Computed values

formula & space group & method & result \\
\hline
Ca5Ge2As6 & Pbam & r²SCAN & CBM effective mass 0.20 m0 \\
Pd$_9$Fe$_2$Te & P4/mmm & r²SCAN & average net Bader charge per Fe atom 0.86 e; average net Bader charge per Pd atom -0.22 e; average net Bader charge per Te atom 0.27 e \\
Zn$_5$NiTi$_6$ & Immm & r²SCAN & resistivity × MFP, worst axis 45.9 ×10⁻¹⁶ Ω m² \\
C$_2$H$_3$N$_3$O$_5$SZn$_2$ & Pnma & r²SCAN+rVV10 & m*$_{DOS}$ (electrons) 6.6 m0; effective density of states in the conduction band at 300 K 4.3e+20 cm^-3; E$_{CB2}$ − E$_{CB1}$ 0.00 eV; hole mass 3.4 m0; hole DOS effective mass 8.1 m0; effective density of states in the valence band at 300 K 5.8e+20 cm^-3 \\
Rh$_4$Y$_5$Si$_{10}$ & P4/mbm & r²SCAN & number of electrons in occupied 4d states per Y atom 2.2; occupied Y 4d band center relative to the Fermi level -2.81 eV; number of electrons in occupied 4d states per Rh atom 8.4; occupied Rh 4d band center relative to the Fermi level -3.34 eV; number of electrons in occupied 3p states per Si atom 2.8; occupied Si 3p band center relative to the Fermi level -3.27 eV \\
Ti$_8$C$_3$Sb$_2$N$_3$ & P-3m1 & r²SCAN & Ti–C nearest-neighbor distance 2.08 Å; Ti–N nearest-neighbor distance 2.09 Å; Ti–Sb nearest-neighbor distance 2.89 Å \\
Zn$_6$RhY$_2$ & P-3m1 & r²SCAN & absorption cross section per particle volume (C$_{abs}$/V) for a small sphere immersed in water, 400 to 700 nm 17 μm²/μm³; absorption cross section per particle volume (C$_{abs}$/V) for a small sphere immersed in water, 700 to 1350 nm 4.5 μm²/μm³ \\
TiGaRb$_2$Cl$_6$ & C2/m & r²SCAN+U+rVV10 shifted to the HSE06 gap & photon energy hν at the 1 per micron onset of direct absorption 3.05 eV; calculated absorption edge offset above E$_g$ 0.25 eV; photon energy hν at the 10 per micron onset of direct absorption 3.20 eV; direct optical absorption coefficient α at λ = 589 nm 0.00 per μm; ideal solar conversion efficiency of a 0.5 micron thick PV cell without phonon-assisted absorption 4.5 % \\